First-principles data

r²SCAN run on diffusion of S along the (10-11)[1-210] symmetric tilt GB in hcp Ru (remark: this method missed its lab check) finished: substitutional S energy relative to the most stable S site there = 0.00 eV, excess energy of the S_Ru–V_Ru defect complex over the most favorable S state there = 1.15 eV, ΔE of the S interstitial or interstitialcy vs. the most stable S configuration there = 1.10 eV
RPBE run on S diffusion along the Σ3(111)[1-10] symmetric tilt GB in fcc Rh (remark: the same calculation in r2SCAN missed its lab check) finished: substitutional S energy relative to the most stable S site there = 0.00 eV, excess energy of the S_Rh–V_Rh defect complex over the most favorable S state there = 0.93 eV, ΔE of the S interstitial or interstitialcy vs. the most stable S configuration there = 0.80 eV
RPBE+D4 run on S diffusion along the coincidence interface of Cu(111) with two sheets of graphene, matched at 12:13 surface cells, rotated by 16.1°, graphene strained by -1.5% and -1.5% (remark: the same calculation in r2SCAN missed its lab check; an idealized interface) finished: substitutional S energy relative to the most stable S site there = 0.00 eV, excess energy of the S_Cu–V_Cu defect complex over the most favorable S state there = 0.77 eV, ΔE of the S interstitial or interstitialcy vs. the most stable S configuration there = 1.07 eV